Simulation summary

| Crystal | Space group | Theory | Result |
|---|---|---|---|
| PdHfS2 | Pnma | DFT-HSE06 | calculated minimum direct band gap 1.61 eV; calculated SOC-corrected band gap 1.38 eV |
| NaGaSi2O6 | P-4 | DFT-r2SCAN | calculated minimum direct band gap 5.04 eV |
| Tl4ZrO4 | I-4 | DFT-HSE06 | calculated minimum direct band gap 2.83 eV |
| Lu2Bi2O5Se | I-4m2 | HSE06+D3 | calculated minimum direct band gap 2.13 eV; mass per unit volume 9.65 g cm⁻³ |